Simulation summary

MoGaGe (space group P3212) by DFT-r2SCAN => absorption cross section per particle volume (C$_{abs}$/V) for a small sphere immersed in water, 400 to 700 nm 7.7 μm²/μm³, absorption cross section per particle volume (C$_{abs}$/V) for a small sphere immersed in water, 700 to 1350 nm 3.2 μm²/μm³
Sc$_{2}$Pt$_{6}$B (space group R$\bar{3}$m) by DFT-r2SCAN => absorption cross section per particle volume (C$_{abs}$/V) for a small sphere immersed in water, 400 to 700 nm 11 μm²/μm³, absorption cross section per particle volume (C$_{abs}$/V) for a small sphere immersed in water, 700 to 1350 nm 3.1 μm²/μm³